We ran DFT-LDA on germanium on the arsenic site (Ge_As) (8-fold site) in Ca6As3O2 (#69) (1 in 9) and found that its density of states within about 0.4 eV of the Fermi level is 0.467 states/eV per atom.

When HfTaSe (P4/nmm) is calculated with rVV10, the elastic constant C33 is 61.47 GPa, the elastic constant C44 is 29.52 GPa and the Poisson's ratio (Hill average) is 0.233.

When a (001)-oriented Ta4In surface (#87) (6.9 Å film) is calculated with PET-MAD-S 1.6 (machine-learned potential), the surface energy is 2.54 J/m2.

We ran hybrid DFT (HSE06) on arsenic on the ruthenium site (As_Ru) in Ru2Al3 (#139) (5.56% As) and found that its density of states within about 0.4 eV of the Fermi level is 0.185 states/eV per atom.

We ran DFT-LDA on sulfur on the nitrogen site (S_N) (site 3 of 7) in ScGa3Al3N7 (#8) (1 in 21) (remark: doubtful: the moment doesn't fit the electron count, so bands are partly filled on this k-mesh) and found that its net spin moment of the cell is 0.889 μB and its largest spin moment on one atom is 0.223 μB.

When K4InBrCl4 (#8) is calculated with SCAN+rVV10 (remark: doubtful: it includes the strain energy of another functional's geometry), the formation energy is -1.96 eV/atom.

When niobium on the molybdenum site (Nb_Mo) (next to 2 Mo and 6 Ta) in Ta5Mo3 (#25) (1 in 12) is calculated with DFT (r2SCAN), the substitution energy is 0.40 eV.

When a (100) film of TaGa2Al (about 11 Å thick ({110} on the underlying tetragonal axes), with Cd for the outermost Al) is calculated with DFT (r2SCAN), the work function is 3.95 eV.

When the (110) surface of Al2PAs (I-42d) (9.8 Å film) is calculated with HISS, the calculated smallest direct gap is 2.202 eV.

We ran rVV10 on a sheet of NiSe (P-3m1) (4 layers) and found that its work function is 4.82 eV.

When ordered AlAs0.25Sb0.75 (#156) is calculated with EV93 (remark: doubtful), the mean electronic relative permittivity is 10.25 and the long-wavelength refractive index (mean over directions) is 3.202.

When Ba2CuAu3P8 (#5) is calculated with DFT (r2SCAN), the mean distance from Au to its 2 nearest neighbours is 2.361 Å and the mean distance from Cu to its 2 nearest neighbours is 2.230 Å.

We ran DFT (r2SCAN) on the (11-20) surface of CoAl (P3m1) (5.3 Å film) and found that its surface energy is 1.67 J/m2.

We ran r2SCAN+D4 on indium on the zinc site (In_Zn) (site 1 of 2) in AgZn2Ga (#160) (25% In) and found that its density of states within about 0.4 eV of the Fermi level is 0.280 states/eV per atom.

We ran DFT (PBEsol) on Ti2NiAu (#99) and found that its density of states within about 0.4 eV of the Fermi level is 0.887 states/eV per atom.

When the (11-20) surface of La2ZnPtO6 (R-3) (5.7 Å film) is calculated with WC, the ionization potential is 5.24 eV.